optB88-vdW//rev-vdW-DF2 run on the reaction N2* → 2 N* on Si-terminated PtSi(011) (axes b < a < c) (remark: not checked against measurements; the surface itself rearranges) finished: ΔE_rxn (species adsorbed separately) = 1.36 eV
HSE06-D3(BJ)//r2SCAN+rVV10 run on adsorbate-free, SrO-terminated (001) slab of tetragonal SrTiO3, etch step *OH + *OH → *O + H2O(g) (H2O forming from OH and a neighbouring OH; once the site has reacted with 2 HF), 1.21 nm² cell (remark: not checked against measurements; other bonds change too; the initial surface may have a lower form) finished: reaction energy with products at infinite separation, best site found = 1.87 eV
rev-vdW-DF2 run on reaction W((CH3)3CN)2(N(CH3)2)2* → W((CH3)3CN)2(CH3NCH2)(N(CH3)2)* + H* on Si-terminated tetragonal WSi2(112) (remark: this method puts whole depositions too far uphill) finished: ΔE_rxn (species adsorbed separately) = -0.39 eV
r2SCAN+rVV10 run on methyl-terminated OSG (SiCOH) with Me/Si ≈ 0.67 (Si27C18O45H54 cell), reaction Si-CH3 + H2 → Si-H + CH4 of one molecule with one Si-CH3 bond, mean over 3 typical bonds (remark: this method missed its lab check on reaction energies; the glass is a bond-switching model) finished: reaction energy (relative to the gas-phase molecule and pristine glass, by-product in the gas phase, negative if exothermic) = -0.02 eV
optB88-vdW//rev-vdW-DF2 run on PO* → O* + P* on Mo(110) (remark: not checked against measurements) finished: ΔE_rxn (species adsorbed separately) = -1.78 eV
r2SCAN+rVV10 run on non-crystalline HfO2 with 6.7 surface OH groups per square nanometer, reaction [C4H9S]* + HfCl4 → Cl* + [C4H9S]HfCl3 at a full inhibitor layer of butanethiol (bound by BuSH + OH* → C4H9S* + H2O; 3.3 per nm²), 1.19 nm² cell (remark: not checked against measurements; one patch of a glass that a learned potential made) finished: ΔE, separated reactants → separated products = 0.28 eV
RPBE//rev-vdW-DF2 run on *BBB → *B2 + *B over Ru(10-15) (remark: not checked against measurements) finished: ΔE_rxn (species adsorbed separately) = 0.33 eV
optB88-vdW//rev-vdW-DF2 run on the reaction SiHF2* → SiHF* + F* on Si-terminated hexagonal MoSi2(10-11) (remark: not checked against measurements; the surface itself rearranges; a pose with a barely broken bond is lower) finished: ΔE_rxn (species adsorbed separately) = -0.20 eV
r2SCAN+rVV10 run on amorphous SiBCN (hydrogen content 8 at.%, cell composition Si28B24N54C8H10), reaction Si-C + NH3 → Si-NH2 + H-C of one molecule with one Si-C bond, at one 1.82 Å bond picked as typical, with the attacked Si bonded to 3 N and 1 C, and the leaving C to 2 B and 2 Si at angles of 104°, 111° and 119° to the bond (remark: this method missed its lab check on reaction energies; the glass is a bond-switching model; other bonds change too; this glass's gap and easiest reactions may be those of defects) finished: energy of the product minus that of the free molecule plus the empty glass = 6.52 eV
rev-vdW-DF2 run on the reaction RhCl2* → RhCl* + Cl* on Rh(111) (remark: this method puts whole depositions too far uphill) finished: ΔE_rxn (species adsorbed separately) = 0.17 eV
optB88-vdW//r2SCAN+rVV10 run on H-passivated Si(110) with a single H bonded to every outermost Si atom, reaction Si-H* + BCl3 → Si-BCl2* + HCl, 1.25 nm² cell (remark: not checked against measurements) finished: reaction energy from the separated reactants to the adsorbed products = 0.55 eV, ΔE, separated reactants → separated products = 0.75 eV, desorption energy E_des of the gas-phase product = 0.20 eV
r2SCAN+rVV10 run on clean W(110), reaction Hf(OtBu)4 → Hf(OtBu)3* + OtBu* (Hf(OtBu)4 = tetrakis(tert-butoxo)hafnium) at a full inhibitor layer of butanal (bound by butanal → C4H7O* + ½ H2; 4.0 per nm²), less one molecule per cell,, 1.48 nm² cell (remark: not checked against measurements) finished: reaction energy from the separated reactants to the adsorbed products = 0.01 eV
r2SCAN on r2SCAN+rVV10 geometries run on hydrogenated amorphous silicon carbonitride (SiCN:H) with 39% H (modelled as Si36N22C28H54), reaction Si-H + H2S → Si-SH + H2 of one molecule with one Si-H bond, mean over 3 typical bonds (remark: the same calculation in r2SCAN+rVV10 missed its lab check on reaction energies; the glass is a bond-switching model) finished: reaction energy (relative to the gas-phase molecule and pristine glass, by-product in the gas phase, negative if exothermic) = -0.13 eV
rev-vdW-DF2 run on *CH2NCCH → *CH2NCC + *H on the Ni/Si-terminated NiSi(111) facet (remark: not checked against measurements) finished: ΔE_rxn (species adsorbed separately) = 0.40 eV
rev-vdW-DF2 run on elementary step CH2OH* + * → HCHO* + H* on RuAl(100) with Al termination (remark: not checked against measurements) finished: ΔE_rxn (species adsorbed separately) = -0.28 eV
RPBE//rev-vdW-DF2 run on elementary step TaI3* + * → TaI2* + I* on TaSi2(10-12) with Si termination (remark: this method puts whole depositions too far uphill; the surface itself rearranges) finished: ΔE_rxn (species adsorbed separately) = 0.30 eV
rev-vdW-DF2//r2SCAN+rVV10 run on methylated amorphous SiO2 with 2.8 Si-CH3/nm² and 1.4 OH/nm² (model of SiOCH), reaction [C2H3O2]* + Ru(dmpd)2 → dmpd* + [C2H3O2]Ru(dmpd) (Ru(dmpd)2 = bis(2,4-dimethylpentadienyl)ruthenium) at a full inhibitor layer of acetic acid (bound by AcOH + OH* → C2H3O2* + H2O; 0.7 per nm²), 1.45 nm² cell (remark: not checked against measurements; one patch of a glass that a learned potential made; the by-product is still bonded; the slab may have a lower form) finished: reaction energy ΔEr from isolated reactants to the intermediate before by-product release = 1.09 eV
rev-vdW-DF2 run on reaction Ir(acac)(CO)2* → Ir(CH3C(O)CHC(CH2)O)(CO)2* + H* on Si-terminated IrSi(011) (axes b < a < c), acac: acetylacetonate (remark: this method puts whole depositions too far uphill; a bond is so stretched that an adsorbate may be little more than its pieces) finished: ΔE_rxn (species adsorbed separately) = -0.28 eV
rev-vdW-DF2 run on Al(CH3)Br* dissociation into AlBr* and CH3* on the Al/Sc-terminated Al3Sc(111) surface (remark: this method puts whole depositions too far uphill) finished: ΔE_rxn (species adsorbed separately) = 0.38 eV
rev-vdW-DF2 run on *CH2C(CH2)O → *CH2C(CH)O + *H over Pt(111) (remark: not checked against measurements) finished: ΔE_rxn (species adsorbed separately) = 0.32 eV
rev-vdW-DF2//r2SCAN+rVV10 run on Ir(111) with 1.0×10¹⁴ Br/cm² on its terrace, etch step *IrBr + *Br → IrBr2(g) (the Ir is an adatom, and takes Br from the terrace), 1.02 nm² cell (remark: not checked against measurements) finished: ΔE_rxn (to adsorbed products) = 0.17 eV
optB88-vdW//r2SCAN+rVV10 run on non-crystalline Al2O3 with 7.2 surface OH groups per square nanometer, reaction phenol → OPh* + H* (by O-H scission), 1.11 nm² cell (remark: not checked against measurements; one patch of a glass that a learned potential made; the slab has a lower form) finished: reaction energy from the separated reactants to the adsorbed products = -1.27 eV
rev-vdW-DF2 run on surface reaction EtCpH(ads) → EtCp(ads) + H(ads) on Ni(111), EtCpH: 1-ethylcyclopentadiene (remark: not checked against measurements) finished: ΔE_rxn (species adsorbed separately) = -0.65 eV
RPBE//rev-vdW-DF2 run on elementary step SiFI3* + * → SiFI2* + I* on Mo3Si(110) with Si termination (remark: not checked against measurements) finished: ΔE_rxn (species adsorbed separately) = -0.67 eV
optB88-vdW//rev-vdW-DF2 run on reaction HMe-amd* → Me-amd* + H* on Si-terminated MnP-type RhSi(011) (axes b < a < c), HMe-amd: N,N'-dimethylacetamidine, Me-amd: N,N'-dimethylacetamidinate (remark: not checked against measurements) finished: ΔE_rxn (species adsorbed separately) = -0.22 eV
optB88-vdW//rev-vdW-DF2 run on *C2H5 → *CH3CH + *H on the Al/Rh-terminated RhAl(110) facet (remark: not checked against measurements) finished: ΔE_rxn (species adsorbed separately) = 0.22 eV
RPBE//rev-vdW-DF2 run on reaction Ti(CH3CH(CH2)CH3)Cl3* → Ti(CH3C(CH2)CH3)Cl3* + H* on Al-terminated γ-TiAl(110) (remark: this method puts whole depositions too far uphill) finished: ΔE_rxn (species adsorbed separately) = 0.46 eV
rev-vdW-DF2 run on CHC(a) → CH(a) + C(a) on RuSi(110) (CsCl prototype, Ru/Si termination) (remark: not checked against measurements) finished: ΔE_rxn (species adsorbed separately) = 0.48 eV
r2SCAN+rVV10//rev-vdW-DF2 run on reaction cyclo[CH2CH2CH2CHCHCH]* → chd* + H* on Al-terminated Al3Ti(110), chd: 1,3-cyclohexadiene (remark: not checked against measurements) finished: ΔE_rxn (species adsorbed separately) = 0.74 eV
optB88-vdW//r2SCAN+rVV10 run on bare Co(0001), reaction CoCp2 → C10H9Co* + H* (by C-H scission; CoCp2 = bis(cyclopentadienyl)cobalt), 0.84 nm² cell (remark: not checked against measurements) finished: reaction energy from the separated reactants to the adsorbed products = -1.74 eV
RPBE//rev-vdW-DF2 run on Si3H8* + F* -> SiH3SiH2SiH2* + HF* step on the Si-terminated C54-TiSi2(111) slab (remark: not checked against measurements) finished: ΔE_rxn (species adsorbed separately) = 0.75 eV
r2SCAN+rVV10//rev-vdW-DF2 run on *HCHO → *HCO + *H on the Co/Si-terminated CoSi(100) facet (remark: not checked against measurements; the slab's lower magnetic state isn't used) finished: ΔE_rxn (species adsorbed separately) = 0.15 eV